Calculated properties

[PBE+D3(BJ)] BiSb5Te9 (Cm), atomically thin sheet, 1 layer: CBM depth below vacuum = 4.19 eV
[PBE+rVV10L] (110)-oriented NaLaO2 surface (I41/amd), 10.2 Å film: ionisation energy = 3.59 eV
[LDA] BeAgGaS3 (P-1), neutral Ga vacancy, 36-atom cell: mean radial displacement of the defect's first coordination shell (positive outward) = 0.148 angstrom, maximum atomic displacement in the host lattice = 1.012 angstrom
[GGA-PBEsol] (101)-oriented tetragonal PtS surface, 12.2 Å film: ionisation energy = 5.44 eV
[GGA-PBEsol] (001)-oriented CsReN2F2 surface (C2/c), 9.2 Å film: average nearest-neighbor distance = 1.989 angstrom, extent of the slab's atomic coordinates along the surface normal = 8.306 angstrom, min. internuclear distance = 1.708 angstrom
[RPBE] (010)-oriented PtPdGeSi surface (P21/m), 5.4 Å film: near-Fermi-level density of states (DOS, window half-width ≈ 0.2 eV) = 0.476 states/eV per atom
[SevenNet-l3i5 (machine-learned potential)] Ge3As4 (P31c), S-on-As substitution (site 2 of 4), 1 in 16: energy of substitution = -0.37 eV
[GGA-PBE] (010)-oriented InAl5 surface (C2/m), 18.2 Å film (remark: doubtful): near-Fermi-level density of states (DOS, window half-width ≈ 0.2 eV) = 0.427 states/eV per atom
[GGA-PBEsol] CSi2 (Cm): near-Fermi-level density of states (DOS, window half-width ≈ 0.4 eV) = 0.100 states/eV per atom
[PBE+D3(BJ)] Cs2Au2I5Br (Fmm2) (remark: doubtful: it includes the strain energy of another functional's geometry): enthalpy of formation = -0.97 eV per atom
[PBE+D3(BJ)] 3R-ZnIn2S4, Sn-on-In substitution (6-fold site), 25% Sn (remark: doubtful): total spin moment per cell = 0.225 μB, maximum site-projected spin moment = 0.056 μB
[r2SCAN+D4] In6Al12CN17 (Cm): maximum site-projected spin moment = 0.341 μB